DFT results

ordered Ga₀.₅Al₀.₅O (R3̄m), -1.2% uniaxial strain parallel to [11̄00] by PET-MAD-S 1.6 (machine-learned potential) -> min. optical phonon freq. at Γ (imag. as negative) 146.8 1/cm